First-principles data

According to HISS+SOC, ordered RbLi2P0.5Sb0.5 (Pmm2) has a transverse speed of sound in a polycrystal of 2.101 km/s and an elastic Debye temperature of 233.3 K.

At the PET-MAD-S 1.6 (machine-learned potential) level, ordered K0.5Rb1.5GeAs2 (Cm) shows a transverse speed of sound in a polycrystal of 1.651 km/s and an elastic Debye temperature of 170.5 K.

At the DFT (PBEsol) level, ordered AlP0.25As0.5Sb0.25 (R3m) shows a transverse speed of sound in a polycrystal of 3.217 km/s and an elastic Debye temperature of 370.8 K.

At the DFT (PBEsol) level, AgCuCdSnSeS3 (P1) shows a transverse speed of sound in a polycrystal of 1.931 km/s and an elastic Debye temperature of 227.9 K.